Computed values

r2SCAN meta-GGA run on AgCdFSe in Pmma, orthorhombic finished: mass density = 6.49 g/cm³, energy relative to the most stable decomposition products = 214 meV/atom, cohesive energy of the solid = 2.80 eV atom⁻¹, DOS(E_F) = 0.03 per eV per atom
r2SCAN meta-GGA run on B2FeNb2 in P4/mbm, tetragonal finished: mass density = 7.65 g/cm³, energy relative to the most stable decomposition products = 17 meV/atom, cohesive energy of the solid = 6.63 eV atom⁻¹, DOS(E_F) = 0.32 per eV per atom
r2SCAN meta-GGA run on iridarsenite (As2Ir) finished: mass density = 10.73 g/cm³, energy relative to the most stable decomposition products = -115 meV/atom, cohesive energy of the solid = 4.84 eV atom⁻¹ [expt.: density = 10.9 g/cm³ (iridarsenite, calculated from X-ray cell)]
r2SCAN+U run on Co3Fe8O16Zn in P1, triclinic finished: mass density = 5.27 g/cm³, energy relative to the most stable decomposition products = 2 meV/atom
r2SCAN meta-GGA run on O7Sr3Zr2 in I4/mmm, tetragonal finished: mass density = 5.16 g/cm³, energy relative to the most stable decomposition products = 37 meV/atom, cohesive energy of the solid = 6.51 eV atom⁻¹
r2SCAN meta-GGA run on Cu6La2Sr in P6/mmm, hexagonal finished: mass density = 6.54 g/cm³, energy relative to the most stable decomposition products = 28 meV/atom, cohesive energy of the solid = 3.80 eV atom⁻¹, DOS(E_F) = 0.61 per eV per atom
r2SCAN+rVV10 run on In3AlP4 in I-42m finished: mass density = 4.27 g/cm³, energy relative to the most stable decomposition products = 2 meV/atom, cohesive energy of the solid = 3.68 eV atom⁻¹
r2SCAN meta-GGA run on NiV in P4/mmm, tetragonal finished: mass density = 7.87 g/cm³, energy relative to the most stable decomposition products = 20 meV/atom, cohesive energy of the solid = 4.82 eV atom⁻¹, DOS(E_F) = 0.86 per eV per atom
r2SCAN+rVV10 run on Mg3Te2S in Cc finished: mass density = 3.41 g/cm³, energy relative to the most stable decomposition products = 44 meV/atom, cohesive energy of the solid = 3.46 eV atom⁻¹
r2SCAN meta-GGA run on Sr2Pt2Cu in Immm finished: mass density = 9.20 g/cm³, energy relative to the most stable decomposition products = -2 meV/atom, cohesive energy of the solid = 4.49 eV atom⁻¹, DOS(E_F) = 0.31 per eV per atom
r2SCAN meta-GGA run on Bi12O20P in I23, cubic finished: mass density = 8.89 g/cm³, energy relative to the most stable decomposition products = 19 meV/atom, cohesive energy of the solid = 4.07 eV atom⁻¹, DOS(E_F) = 0.17 per eV per atom
r2SCAN meta-GGA run on Au2Mg7Pt2 in Imm2, orthorhombic finished: mass density = 7.93 g/cm³, energy relative to the most stable decomposition products = 14 meV/atom, cohesive energy of the solid = 3.39 eV atom⁻¹, DOS(E_F) = 0.30 per eV per atom